| compound | symmetry | system | theory | remark | result |
|---|---|---|---|---|---|
| tetragonal Y2RhAl4Ge2 | I4/mmm, tetragonal | - | WC | - | average DOS within approximately ±0.2 eV of the Fermi level 0.280 states/eV per atom |
| (100) tetragonal YTi2Rh2 surface | I4/mmm, tetragonal | 8.4 Å film | PBEsol | - | average DOS within approximately ±0.2 eV of the Fermi level 1.348 states/eV per atom |
| rhombohedral Ti2GaC | R3m, rhombohedral | - | optB88-vdW | - | average DOS within approximately ±0.2 eV of the Fermi level 0.335 states/eV per atom; average Fermi velocity 4.317 10⁵ m/s |
| NbPt3 | - | film, in (100) orientation,, about 9 Å thick, with Au for the outermost Pt | WC | - | average DOS within approximately ±0.2 eV of the Fermi level 0.599 states/eV per atom |
| Mg4Ag5Zn | P4/mmm | - | PBEsol | - | average DOS within approximately ±0.2 eV of the Fermi level 0.258 states/eV per atom |
| trigonal Mg2Sc3Pd4 | P-3m1, trigonal | - | rev-vdW-DF2 | - | average DOS within approximately ±0.2 eV of the Fermi level 0.748 states/eV per atom |
| NiBiTe | P3m1 | (11-20) surface, 16.0 Å film | LDA | - | average DOS within approximately ±0.2 eV of the Fermi level 0.483 states/eV per atom |
| tetragonal CaScAu4 | P4/mmm, tetragonal | - | WC | - | average DOS within approximately ±0.2 eV of the Fermi level 0.466 states/eV per atom |
| (11-20) rhombohedral BaPdAgZn surface | R3m, rhombohedral | 9.0 Å film | r²SCAN | doubtful | average DOS within approximately ±0.2 eV of the Fermi level 0.365 states/eV per atom |
| LaY2Ni4Zn2 | C2/m | - | vdW-DF3-opt1 | - | average DOS within approximately ±0.2 eV of the Fermi level 0.733 states/eV per atom |
| TaIr2 | - | film, in (010) orientation,, about 12 Å thick, with Rh for the outermost Ir | r²SCAN | - | average DOS within approximately ±0.2 eV of the Fermi level 0.508 states/eV per atom |
| MoNi2Zn | P4/mmm | - | r²SCAN+rVV10 | - | average DOS within approximately ±0.2 eV of the Fermi level 0.690 states/eV per atom; average Fermi velocity 3.670 10⁵ m/s |